{"compound": "In₂Ga₄AlSb₇", "space_group": "Imm2", "system": "selenium at the antimony position (SeSb) (next to 1 Ga and 3 In), 1 in every 14 substituted", "method": "DFT-LDA", "remark": "doubtful: it includes the strain energy of another functional's geometry", "energy of substitution [eV]": -0.3}
{"compound": "Mg₁₅Co", "space_group": "P-6m2", "system": "lithium at the magnesium position (LiMg) (site 5 of 5), 1 in every 45 substituted", "method": "DFT (r2SCAN)", "remark": "doubtful: the cells may be in different spin or electronic states, so their differences needn't come from the stated change", "energy of substitution [eV]": -0.5}